Computed values

ωB97M-V//ωB97X-D3(BJ) gives the gas-phase dissociative electron attachment e⁻ + GeMe2(vinyl) → GeMe2 + C2H3⁻ (remark: not checked against measurements; a structure keeps a stray imaginary mode) a thermodynamic threshold energy at 0 K of 1.70 eV. B2GP-PLYP-D3(BJ)//ωB97X-D3(BJ) gives the gas-phase dissociative electron attachment e⁻ + SiF3Cl → SiF2Cl⁻ + F (remark: not checked against measurements) a thermodynamic threshold energy at 0 K of 4.27 eV. r2SCAN-D4//ωB97X-D3(BJ) gives the gas-phase dissociative ionization e⁻ + Fe(C4H6) → Fe⁺ + 1,3-C4H6 + 2 e⁻ (ligand: butadiene) (remark: not checked against measurements; a ground state's spin is unsure) a thermodynamic threshold energy at 0 K of 9.33 eV. ωB97M-V//ωB97X-D3(BJ) gives the gas-phase dissociative electron attachment e⁻ + SiF(OH)3 → Si(OH)3 + F⁻ (remark: not checked against measurements) a thermodynamic threshold energy at 0 K of 3.73 eV. ωB97M-V//ωB97X-D3(BJ) predicts that Cl atom elimination from MoCl2(NH2) upon gas-phase electron capture to leave the MoCl(NH2)⁻ anion (remark: not checked against measurements; a ground state's spin is unsure) has a thermodynamic threshold energy at 0 K of 3.08 eV. B2GP-PLYP-D3(BJ)//ωB97X-D3(BJ) gives the gas-phase dissociative electron attachment e⁻ + SiHMe2Cl → SiHMe2⁻ + Cl (remark: not checked against measurements) a thermodynamic threshold energy at 0 K of 4.05 eV. PBE0-D3(BJ)//ωB97X-D3(BJ) gives electron-impact ion-pair formation from gas-phase Te(SiH3)Cl producing TeCl⁻ and SiH3⁺ (remark: not checked against measurements) a thermodynamic threshold energy at 0 K of 8.46 eV. PBE0-D3(BJ)//ωB97X-D3(BJ) gives the gas-phase ion-pair formation e⁻ + HfCl2(NEtMe) → HfCl2⁻ + NEtMe⁺ (rearranged) + e⁻ (remark: not checked against measurements) a thermodynamic threshold energy at 0 K of 8.07 eV. B2GP-PLYP-D3(BJ)//ωB97X-D3(BJ) predicts that the gas-phase dissociative electron attachment e⁻ + CH3C≡CH → CH3CC + H⁻ (parent molecule: propyne) (remark: not checked against measurements) has a thermodynamic threshold energy at 0 K of 5.23 eV. B2GP-PLYP-D3(BJ)//ωB97X-D3(BJ) predicts that the dissociative (e,2e) reaction of gas-phase BH2Br leading to neutral BHBr and the H⁺ ion (remark: not checked against measurements) has a thermodynamic threshold energy at 0 K of 17.94 eV. PBE0-D3(BJ)//ωB97X-D3(BJ) gives the reaction TiClI(g) + e⁻ → TiI⁺(g) + Cl⁻(g) + e⁻ (remark: not checked against measurements) a thermodynamic threshold energy at 0 K of 8.27 eV. PBE0-D3(BJ)//ωB97X-D3(BJ) predicts that the reaction FeH(CO)(g) + e⁻ → Fe(CO)⁺(g) + H⁻(g) + e⁻ (remark: not checked against measurements) has a thermodynamic threshold energy at 0 K of 9.18 eV. CCSD(T)//ωB97X-D3(BJ) gives the dissociation of an isolated YH3 molecule into YH2 and H⁻ upon capture of a free electron (remark: not checked against measurements) a thermodynamic threshold energy at 0 K of 2.37 eV. r2SCAN-D4//ωB97X-D3(BJ) predicts that the gas-phase ion-pair formation e⁻ + SiH2(OSiH3) → SiH(OSiH3)⁺ + H⁻ + e⁻ (remark: not checked against measurements) has a thermodynamic threshold energy at 0 K of 10.14 eV. ωB97M-V//ωB97X-D3(BJ) predicts that the gas-phase dissociative electron attachment e⁻ + InH(NMe3) → In(NMe3) + H⁻ (remark: not checked against measurements) has a thermodynamic threshold energy at 0 K of 1.90 eV. r2SCAN-D4//ωB97X-D3(BJ) predicts that dissociative ionization of gas-phase B(SiCl3)Cl2 by electron impact to give B(SiCl3)Cl⁺ + Cl + 2e⁻ (remark: not checked against measurements) has a thermodynamic threshold energy at 0 K of 12.36 eV. B2GP-PLYP-D3(BJ)//ωB97X-D3(BJ) predicts that the gas-phase dissociative electron attachment e⁻ + Ru(cod)(CO)3 → Ru(cod)(CO)2⁻ + CO (cod: 1,5-cyclooctadiene) (remark: not checked against measurements) has a thermodynamic threshold energy at 0 K of 0.36 eV. r2SCAN-D4//ωB97X-D3(BJ) predicts that the gas-phase dissociative ionization e⁻ + TiCp(OMe) → TiCp⁺ + OCH3 + 2 e⁻ (remark: not checked against measurements) has a thermodynamic threshold energy at 0 K of 10.45 eV. ωB97M-V//ωB97X-D3(BJ) gives the gas-phase dissociative ionization e⁻ + SnH2(NMe2) → SnH(NMe2) + H⁺ + 2 e⁻ (remark: not checked against measurements) a thermodynamic threshold energy at 0 K of 14.94 eV. r2SCAN-D4//ωB97X-D3(BJ) gives the reaction SiOCl2(g) + e⁻ → SiOCl⁺(g) + Cl⁻(g) + e⁻ (remark: not checked against measurements) a thermodynamic threshold energy at 0 K of 10.09 eV. B2GP-PLYP-D3(BJ)//ωB97X-D3(BJ) predicts that the gas-phase dissociative electron attachment e⁻ + ZrCpCl → ZrCp + Cl⁻ (remark: not checked against measurements; a ground state's spin is unsure) has a thermodynamic threshold energy at 0 K of 2.24 eV. B2GP-PLYP-D3(BJ)//ωB97X-D3(BJ) gives the gas-phase dissociative electron attachment e⁻ + Et2S2 → CH3CH2SS + C2H5⁻ (parent molecule: diethyl disulfide) (remark: not checked against measurements) a thermodynamic threshold energy at 0 K of 2.71 eV. r2SCAN-D4//ωB97X-D3(BJ) gives the gas-phase dissociative electron attachment e⁻ + SnEt3 → SnEt2⁻ + C2H5 (remark: not checked against measurements) a thermodynamic threshold energy at 0 K of 0.48 eV. r2SCAN-D4//ωB97X-D3(BJ) gives electron-impact ion-pair formation from gas-phase PtCl2(CO) producing PtCl2⁻ and CO⁺ (remark: not checked against measurements) a thermodynamic threshold energy at 0 K of 12.37 eV. PBE0-D3(BJ)//ωB97X-D3(BJ) predicts that the gas-phase electron-impact dissociative ionization Os(OH)2 + e⁻ → OH⁺ + Os(OH) + 2e⁻ (remark: not checked against measurements; a ground state's spin is unsure) has a thermodynamic threshold energy at 0 K of 17.23 eV. CCSD(T)//ωB97X-D3(BJ) predicts that the gas-phase dissociative electron attachment e⁻ + SiHCl → SiH + Cl⁻ (remark: not checked against measurements) has a thermodynamic threshold energy at 0 K of 0.86 eV. CCSD(T)//ωB97X-D3(BJ) gives the gas-phase dissociative ionization e⁻ + IrClBr3 → IrClBr2⁺ + Br + 2 e⁻ (remark: not checked against measurements; a ground state's spin is unsure) a thermodynamic threshold energy at 0 K of 11.02 eV. ωB97M-V//ωB97X-D3(BJ) gives Cl atom elimination from SbOCl2 upon gas-phase electron capture to leave the SbOCl⁻ anion (remark: not checked against measurements) a thermodynamic threshold energy at 0 K of -0.15 eV. ωB97M-V//ωB97X-D3(BJ) gives the dissociative (e,2e) reaction of gas-phase NbF4Cl leading to neutral NbF3Cl and the F⁺ ion (remark: not checked against measurements) a thermodynamic threshold energy at 0 K of 22.46 eV. CCSD(T)//ωB97X-D3(BJ) gives the gas-phase ion-pair formation e⁻ + MeOH → OCH3⁺ (rearranged) + H⁻ + e⁻ (parent molecule: methanol) (remark: not checked against measurements) a thermodynamic threshold energy at 0 K of 10.86 eV. CCSD(T)//ωB97X-D3(BJ) gives the gas-phase dissociative electron attachment e⁻ + Mo(O)MeCl → MoMeCl + O⁻ (remark: not checked against measurements; some of this molecule's thresholds have a large triples correction) a thermodynamic threshold energy at 0 K of 5.42 eV. CCSD(T)//ωB97X-D3(BJ) predicts that the gas-phase ion-pair formation e⁻ + SeCl(NHMe) → SeCl⁻ + NHMe⁺ (rearranged) + e⁻ (remark: not checked against measurements) has a thermodynamic threshold energy at 0 K of 6.04 eV.